Calculated properties

crystal	symmetry	system	theory	remark	result
zinc blende Al0.75Sc0.25N doped with 12.5% La on the cation sites	-	zero stress, one Al30Sc12La6N48 special quasirandom structure (SQS)	HSE06 on r²SCAN+rVV10 geometries	not checked against measurements	energy referenced to the wurtzite polymorph 94.9 meV per formula unit
tantalum phosphide (TaP)	I4_1md	unsupported Ø 0.92 nm nanowire with [110] axial orientation, made, wire stoichiometry Ta10P10, 20 atoms in the 1D unit cell, temperature 300 K, axial current flow	RPBE on rescaled r²SCAN geometries	not checked against measurements	G_ball 3.26 G₀; G_ballistic/A 0.372 ×10¹⁵ S/m²; ballistic conductance per unit area relative to bulk 6.97; CRTA conductivity divided by the bulk value at identical τ 5.21
alpha-alumina	-	P(i) defect, direction-averaged, defect charge +3, carrier-phonon scattering not included	PBEsol (partly with r²SCAN force constants) + T-matrix and Boltzmann transport	the same calculation in r2SCAN missed its lab check on dopants that give free carriers; the defect's scattering is probably a little low	defect concentration giving ΔκL/κL,0 = −10% at 300 K 2.1e+19 cm^-3; defect concentration giving ΔκL/κL,0 = −50% at 300 K 3.6e+20 cm^-3
4H-SiC	P63mc	Si on C's site, on the quasi-cubic site of C, net spin 1 μB at charge +1 and 0 μB at charge 0	DFT (r2SCAN)	such values missed their lab check	Franck–Condon energy EFC in final charge state +1, from the ground-state geometry of initial charge state 0 0.19 eV; Huang–Rhys factor for lattice relaxation after the charge-state change 0 → +1, evaluated in charge state +1 2.5; energy of the effective phonon mode at charge +1, 1D configuration coordinate for the +1/0 transition 59 meV; Franck–Condon energy EFC in final charge state 0, from the ground-state geometry of initial charge state +1 0.27 eV; Huang–Rhys factor for lattice relaxation after the charge-state change +1 → 0, evaluated in charge state 0 3.3; energy of the effective phonon mode at charge 0, 1D configuration coordinate for the +1/0 transition 71 meV
amorphous HfO2 surface bearing 6.7 OH groups per nm²	-	inhibitor layer of methanethiol (bound by MeSH + OH* → CH3S* + H2O), 1.19 nm² supercell	HSE06-D3(BJ)//r²SCAN+rVV10	r2SCAN+rVV10 missed its lab check on layers' densities and losses; one patch of a glass that a learned potential made	mean reaction energy of the molecules added between 0 and 0.8 per nm² -0.17 eV; mean reaction energy of the molecules added between 0.8 and 1.7 per nm² -0.09 eV; mean reaction energy of the molecules added between 1.7 and 2.5 per nm² -0.21 eV; mean reaction energy of the molecules added between 2.5 and 3.3 per nm² 0.06 eV; mean reaction energy of the molecules added between 3.3 and 4.2 per nm² 0.47 eV
Ir4Si5	P2_1/m	r2SCAN-optimized geometry with lattice parameters b < a < c	DFT (PBEsol)	-	Fermi velocity averaged over the Fermi surface 6.86 ×10⁵ m/s
reaction AlCpI* → AlI* + (Cp)* on Al-terminated γ-TiAl(110)	-	-	harmonic transition-state theory on RPBE//rev-vdW-DF2	-	log10 of the forward rate coefficient in s⁻¹ at 200 °C 8.5; log10 of the forward rate coefficient in s⁻¹ at 300 °C 9.2; log10 of the forward rate coefficient in s⁻¹ at 400 °C 9.7; base-10 logarithm of the per-site reverse rate constant in s⁻¹ at 300 °C and unit coverages 9.5
cluster of 2 Ti atoms on a single layer of 1T-HfS2	-	most favorable adsorption geometry found, cluster unreacted with the surface	DFT (PBEsol)	the same calculation in r2SCAN+rVV10 missed its lab check; a cluster changed between flat and heaped in this method; its magnetic state differs between methods	per-atom dissociation energy of the supported cluster into isolated adatoms -0.07 eV; E_(N−1) + E1 − EN (adsorbed clusters and isolated adatom) -0.15 eV; formation energy per atom relative to the bulk metal 0.56 eV; Eb = (E_slab + n E_atom − E_cluster/slab)/n 5.26 eV
gas-phase dissociative electron attachment e⁻ + Ta(NtBu)Br → TaBr⁻ + NtBu	-	-	B2GP-PLYP-D3(BJ)//ωB97X-D3(BJ)	not checked against measurements; a ground state's spin is unsure	Eth (thermochemical, 0 K) 5.06 eV
amorphous In-Ga-Zn oxide (In:Ga:Zn = 5:1:6)	-	Zn atom (bonded to 5 O at 1.96 to 2.19 Å), defect-free, quenched sample 2	HSE06 on r²SCAN geometries	such values missed their lab check; a learned potential made the glass	electric quadrupole interaction constant C_Q(⁶⁷Zn) -19.4 MHz
porous organosilicate glass (SiCOH) with two methyl groups to three Si (modelled as Si27C18O45H54)	-	reaction Si-O + HBr → Si-Br + H-O of one molecule with one Si-O bond, at one 1.64 Å bond picked for a low transition state, with the attacked Si bonded to 3 O and 1 C, and the leaving O to 2 Si at an angle of 128° to the bond	rev-vdW-DF2 on r²SCAN+rVV10 geometries	barely checked against measurements; the glass is a bond-switching model; probably about 0.2 eV too low, to judge by coupled cluster on molecules	transition-state energy relative to the gas-phase molecule and pristine glass 0.71 eV; activation energy relative to the molecule's lowest-energy state next to the bond 0.99 eV
molybdenum (Mo)	Im-3m	Al_Mo–F_Mo pair (with F off-center), separated by 3.77 Å, their lattice sites by 4.46 Å, 2 host atoms adjacent to both, 5 Mo around F, 108-site supercell	PBEsol on rescaled r²SCAN geometries	the same calculation in r2SCAN missed its lab check on indium's pairs in Cu and Ag; may include binding to the vacancy beside F; may not be converged with the k-mesh	Eb (positive if bound) 0.014 eV
gas-phase reaction AsH2I → AsH2 + I	-	-	a collision-limit estimate on PBE0-D3(BJ)	not checked against measurements	log10 k∞ (s⁻¹), upper bound, 200 °C -6.7; log10 k∞ (s⁻¹), upper bound, 300 °C -2.8; log10 k∞ (s⁻¹), upper bound, 400 °C -0.1
single gas-phase pair of neutral Ge atoms	-	lowest state found, referenced to the free atoms	scalar-relativistic Hartree-Fock	not checked against measurements	interatomic potential at 1.2 Å 42.29 eV; interatomic potential at 1.3 Å 27.54 eV; interatomic potential at 1.4 Å 17.96 eV; interatomic potential at 1.5 Å 11.59 eV; interatomic potential at 1.6 Å 7.348 eV; interatomic potential at 1.8 Å 2.180 eV
a-InGaZnO (In:Ga:Zn = 1:3:2)	-	O atom (bonded to 1 In, 2 Ga and 1 Zn; 2.79 Å from the defect) at interstitial H (charge -1; as H on metal; nearest metals In at 1.8 Å, Ga at 2.7 Å, Ga at 2.7 Å, Zn at 2.8 Å and Zn at 2.9 Å)	DFT (r2SCAN)	such values missed their lab check; a learned potential made the glass; usually not the lowest form at this charge	C_Q (e²qQ/h) of ¹⁷O -2.31 MHz; EFG asymmetry parameter η 0.31
Cu located at the Σ5 (001) twist grain boundary of fcc Rh	-	site of lowest segregation energy, one solute atom per 0.72 nm²	DFT (r2SCAN)	-	distance between the copper solute and its closest rhodium neighbor 2.45 Å; Bader charge of solute Cu 0.21 e; Voronoi cell volume of the Cu solute 14.3 Å^3
low-cristobalite SiO2(101) with 4.9 single silanol groups per square nanometre	-	reaction O-Zr(NMe2)3* + H → O-Zr(NMe2)2* + HNMe2 (ligand's removal by a hydrogen atom; following O-H* + Zr(NMe2)4 → O-Zr(NMe2)3* + HNMe2; the grafted Zr is bonded to one O and one OH of the surface), 1.63 nm² surface cell	r²SCAN+rVV10	not checked against measurements; an electron probably moves on adsorption; the surface has already gained unpaired spins	adsorption energy prior to reaction, negative for binding -0.65 eV
MgO	Fm-3m	B on Mg's site next to Na on Mg's site, charge 0, Cs symmetry, local vibrational mode: the highest of 4	DFT (r2SCAN)	its lab check passed, but had no case like this	¹¹B→¹⁰B isotope shift of the harmonic frequency for the defect's B atom 43.7 cm-1
amorphous InGaZnO4 generated with a cooling rate of 270 K/ps	-	Ga atom (bonded to 4 O; 3.78 Å from the defect) at interstitial H (charge -1; as H on metal; nearest metals Ga at 1.7 Å, In at 2.0 Å, In at 2.7 Å, Ga at 3.1 Å and Ga at 3.1 Å)	HSE06 on r²SCAN geometries	such values missed their lab check; a learned potential made the glass; usually not the lowest form at this charge; the sign means little, as η is near 1	⁷¹Ga NMR quadrupolar coupling parameter C_Q 13.1 MHz
TiSi2	Cmcm	0.2 at.% excess Ti	r²SCAN + transition-state theory with r²SCAN vibrations	this method missed its lab check on diffusion in compounds; leaves out a mechanism that could be faster; a lower path may exist	Arrhenius activation energy of the a-axis mass-transport diffusion coefficient of complete formula units (not a tracer coefficient) at 300 °C 5.04 eV; log10 Da of whole formula units (Da in cm²/s, net transport along a, not tracer) at 100 °C -64.8; log10 Da of whole formula units (Da in cm²/s, net transport along a, not tracer) at 300 °C -41.1; log10 Da of whole formula units (Da in cm²/s, net transport along a, not tracer) at 400 °C -34.6; D0 for net transport of whole formula units (not tracer), ∥ a 1000 cm²/s; ΔV* for diffusion of whole formula units ∥ a (net transport, not tracer) 1.99 atomic volumes
a-InGaZnO (In:Ga:Zn = 4:1:1)	-	In atom (bonded to 6 O; to 5 O without the defect; 2.72 Å from the defect) at interstitial H (charge +1; as a hydroxyl; nearest metals In at 2.7 Å, In at 2.7 Å, In at 2.8 Å, In at 3.0 Å and In at 3.1 Å)	DFT (r2SCAN)	such values missed their lab check, which had only other elements; a learned potential made the glass; the structure isn't a minimum in HSE06; includes a lasting rearrangement of the glass; the sign means little, as η is near 1	¹¹⁵In quadrupolar coupling constant C_Q -101 MHz; EFG asymmetry parameter η 0.96
bare TiN(100)	-	reaction AlMe3 → C3H8Al* + H* (by C-H scission, on the surface's metal atoms; AlMe3 = trimethylaluminium), 1.16 nm² cell	r²SCAN+rVV10	not checked against measurements	energy of the adsorbed products relative to the separated reactants -1.03 eV
(-111)-oriented monoclinic ZrO2 after surface hydroxylation (4.5 × 10¹⁴ OH/cm² in bridging sites)	-	surface O atom (bonded to H and Zr, and to Hf of the adsorbate; 1.0 Å above the adsorbate-free surface's top heavy atom) beside reacted HfCp(NMe2)3 (turned into C11H24HfN3 (with H from the slab, on O)), adsorbed at a surface density of 0.75 × 10¹⁴ per cm²	r²SCAN ΔSCF on r²SCAN+rVV10 geometries	its lab check passed, but had no case like this; other products may be lower	EB(O 1s) (adsorbate-free surface E_vac = 0, calibrated to one experimental line) 536.14 eV; O 1s binding energy shift relative to the substrate peak 1.48 eV; initial-state O 1s chemical shift referenced to the substrate signal 0.51 eV; final-state component of the O 1s CLS (referenced to the substrate line) 0.97 eV
the reaction CH2NH2* → CH2NH* + H* on Co/Si-terminated CoSi2(110)	-	-	harmonic transition-state theory on r²SCAN+rVV10//rev-vdW-DF2	the same calculation in rev-vdW-DF2 missed its lab check on barriers	log10 of the forward rate coefficient in s⁻¹ at 200 °C 6.0; log10 of the forward rate coefficient in s⁻¹ at 300 °C 7.3; log10 of the forward rate coefficient in s⁻¹ at 400 °C 8.2; base-10 logarithm of the per-site reverse rate constant in s⁻¹ at 300 °C and unit coverages 5.2
bond scission of adsorbed CH2NH that gives CH2* and NH* on the Si-terminated (10-12) surface of TaSi2	-	-	r²SCAN+rVV10//rev-vdW-DF2	the same calculation in rev-vdW-DF2 missed its lab check; the surface itself rearranges	barrier height from the adsorbed reactant to the transition state 1.04 eV; saddle-point energy with respect to the gaseous reactant -1.19 eV
orthorhombic Hf0.5Zr0.5O2(100)/amorphous SiO2 stack	-	O atom (bonded to 1 Si at 1.68 Å, 1 Zr at 2.06 Å and 1 Hf at 2.26 Å; 2.1 Å from the defect's centre; 0.1 Å into the amorphous SiO2 from the interface) at an O vacancy (charge -1; spin moment 1 μB; 0.3 Å into the orthorhombic Hf0.5Zr0.5O2 from the interface) in a stack	PBEsol ΔSCF on HSE06 geometries	atoms' shifts narrowly missed their lab check; one small model of the interface; the alloy is an ordered stand-in; the mean of any spin-split line; includes this model's interface dipole	core-level O 1s binding-energy shift (relative to the mean line inside the orthorhombic Hf0.5Zr0.5O2 without the defect) -0.10 eV
PO2⁺ formation from gaseous PO2H⁺ by neutral loss of H	-	-	ωB97M-V//ωB97X-D3(BJ)	not checked against measurements	dissociation energy at 0 K 1.91 eV
Ge(100)-(2×1), with one H on each dimer atom	-	etch step (*Ge)2GeF2 + HF(g) → (*Ge)GeF3 + *GeH (HF breaking the Ge-Ge back bond; once the site has reacted with 1 HF), 1.28 nm² cell	r²SCAN+rVV10	-	Ge-F distance at the transition state (a bond that the reaction forms) 1.96 Å; Ge-H distance at the transition state (a bond that the reaction forms) 1.81 Å; fluorine–hydrogen separation in the transition state for the bond that breaks 1.17 Å; scissile Ge–Ge bond length in the transition-state geometry 3.02 Å; lower limit for the imaginary reaction-coordinate frequency of the activated complex 780 cm-1
F on O's site in amorphous Ga-Zn oxide (Ga:Zn = 1:5)	-	at an O site originally bonded to Zn at 1.90 Å, Zn at 1.95 Å, Zn at 1.99 Å, Zn at 2.06 Å	DFT (r2SCAN)	a learned potential made the glass; not checked against measurements; one site in one model	energy of the oxygen vacancy filling reaction with half a molecule of F2 (defect charge 0 unfilled and +1 filled, Fermi level at the conduction band minimum, negative if favoured) -4.41 eV; energy of the oxygen vacancy filling reaction with half a molecule of F2 (defect charge +2 unfilled and +1 filled, Fermi level at the conduction band minimum, negative if favoured) -4.46 eV
the transition state of the gas-phase ligand exchange Ru(C2H5)Cp(CO)2 + SiH3N(CH3)2 → Ru(N(CH3)2)Cp(CO)2 + SiH3CH2CH3	-	singlet path	ωB97X-D3(BJ)	-	bond-breaking Ru···C distance 2.37 Å; Mayer bond order (MBO) of the Ru–C bond being broken 0.38; bond-breaking Si···N distance 1.88 Å; Mayer bond order (MBO) of the Si–N bond being broken 0.67; r(Ru–N) for the bond being formed 2.08 Å; Mayer bond order (MBO) of the Ru–N bond being formed 0.51
initially bare Cu(111), then modified (added Cl: 6.1 per nm²)	-	recoil ejection of Cl from the surface, kick along the outward normal to the Cl atom, which has 3 Cl-Cu bonds to the surface and is outermost, 0.66 nm² cell at 0 K, one trajectory after a recoil of 3.812 eV	r²SCAN molecular dynamics	-	attractive force drawing Cl back to the surface after 13.27 fs 1.83 eV/Å; attractive force drawing Cl back to the surface after 24.9 fs 1.78 eV/Å; attractive force drawing Cl back to the surface after 41.75 fs 1.33 eV/Å; attractive force drawing Cl back to the surface after 63.04 fs 0.76 eV/Å; attractive force drawing Cl back to the surface after 84.55 fs 0.54 eV/Å
amorphous Ta2O5 with 4.7 OH per nm²	-	reaction O-[C4H12NSi]* + Hf(NMe2)4 → O-Hf(NMe2)3* + [C4H12NSi]NMe2 (Hf(NMe2)4 = tetrakis(dimethylamido)hafnium) at a full inhibitor layer of bis(dimethylamino)dimethylsilane (bound by SiMe2(NMe2)2 + H* → SiC4H12N* + C2H7N; 3.1 per nm²), less one molecule per cell,, 1.27 nm² cell	optB88-vdW//r²SCAN+rVV10	not checked against measurements; one patch of a glass that a learned potential made; other bonds change too; the slab has a lower form	energy of the adsorbed products relative to the separated reactants -0.06 eV; reaction energy from the separated reactants to the separated products -0.47 eV